First-principles data

We ran DFT-r2SCAN on InGa5Sb5As [P3m1] and found that its formation enthalpy is -0.23 eV per atom.
When InAs [Pa-3] is calculated with DFT-PBEsol, the lowest q = 0 optical phonon frequency ν_opt (minus sign if imaginary) is 40.65 cm⁻¹.
We ran DFT-HSE06 on Rb2AgRhH6 [P-3m1] (under biaxial strain of -1.5% in the (0001) plane) and found that its computed energy band gap is 3.40 eV.
When Sr2Tl3GaP4 [Cm] is calculated with DFT-HSE06, the formation enthalpy is -0.50 eV per atom.